- TaNb2C3 [P4/nmm], (100) surface, 7.9 Å film: HISS+SOC (remark: doubtful) DOS near EF (about ±0.2 eV) 0.226 states/eV per atom
- OsNaOCl₄ [No. 12], ultrathin sheet, 1 monolayer: optB88-vdW DOS near EF (about ±0.2 eV) 0.820 states/eV per atom
- FePt₄Zn intermetallic [No. 123], (110) surface plane, 7.7-Å-thick slab: HSE06 hybrid DFT DOS near EF (about ±0.2 eV) 0.358 states/eV per atom, degree of spin polarisation around EF -2.04 %, largest local magnetic moment (spin contribution) 3.743 μ_B
- LuCuAs2 [P4/nmm]: r2SCAN meta-GGA DOS near EF (about ±0.2 eV) 0.190 states/eV per atom
- YPtZnAl2 [I4mm], (100) surface, 6.1 Å film: DFT (PBEsol) (remark: doubtful) DOS near EF (about ±0.2 eV) 0.684 states/eV per atom
- TiAg₂Al intermetallic [No. 123]: r2SCAN+rVV10 DOS near EF (about ±0.2 eV) 0.479 states/eV per atom, average vF 6.167 10⁵ m/s, degree of spin polarisation around EF 10.13 %, largest local magnetic moment (spin contribution) 1.056 μ_B
- ZrTi₃N₂ (zirconium titanium nitride) [No. 38], (010) surface plane, 13.9-Å-thick slab: r2SCAN meta-GGA DOS near EF (about ±0.2 eV) 0.631 states/eV per atom
- CoAuIn₃ intermetallic [No. 156], (112̄0) surface plane, 9.0-Å-thick slab: HISS DOS near EF (about ±0.2 eV) 0.380 states/eV per atom